Simulation summary

LAK on r2SCAN geometries gives InGaZnO4:Y (R3m, 25% substitution on the In site, [Y] = 3.1×10²¹ cm⁻³) (Ga/Zn layer-ordered crystal, periodic neutral dopants, pristine r2SCAN cell, no SOC) (remark: not checked against measurements) an impurity scattering potential for electrons (rms matrix element times cell volume) at q = 1.12 Å⁻¹ and 2.69 eV from the conduction band edge of 14 eV Å³.